Task: estimate the LDA result for A15 Cr3Ge (uniaxial strain ∥ [111]: -0.5%).
Answer: density of electronic states g(E) within roughly 0.2 eV on either side of the Fermi level 0.749 states/eV per atom

Q: What does HISS give for Hg2CdTe3 (P-3m1)?
A: The density of electronic states g(E) within roughly 0.2 eV on either side of the Fermi level is 0.417 states/eV per atom.

Q: What does GGA-PBEsol give for SnCd3Se4 (I4/mmm, no. 139) (using the SnGe3Se4 cell parameters)?
A: The density of electronic states g(E) within roughly 0.2 eV on either side of the Fermi level is 0.184 states/eV per atom.

Q: What does OFR2 give for Zr6RuCd2 (P-62m)?
A: The density of electronic states g(E) within roughly 0.2 eV on either side of the Fermi level is 1.155 states/eV per atom.